| Compound | System | Method | Remark | Quadrupole coupling C_Q of ¹⁷O [MHz] | Field-gradient asymmetry η |
|---|---|---|---|---|---|
| amorphous InGaZnO4 of low density (5.24 g/cm³) | O atom (bonded to 1 In, 1 Ga and 1 Zn; to 2 In and 1 Ga without the defect; 2.34 Å from the defect) at an O vacancy (charge +2; the missing O was bonded to 2 Ga and 2 Zn; nearest metals Zn at 1.8 Å, Zn at 2.5 Å, Ga at 2.5 Å, Ga at 2.6 Å and Zn at 3.5 Å) | r2SCAN meta-GGA | such values missed their lab check; a learned potential made the glass; includes a lasting rearrangement of the glass | 5.83 | 0.09 |